| crystal | symmetry | case | theory | remark | Δγ per 1% of sites (dilute random solution estimate) [mJ/m²] |
|---|---|---|---|---|---|
| Ag | Fm-3m | In on Ag's site at the coherent twin boundary on (111) | r2SCAN (VASP) | this method missed its lab check | -0.6 |